Computed values

Task: estimate the ωB97X-D3(BJ) result for gaseous In(OH)(Me-amd)2⁺ (doublet, cation of: bis(N,N'-dimethylacetamidinato)(hydroxo)indium).
Answer: largest ∠N–In–O 137 deg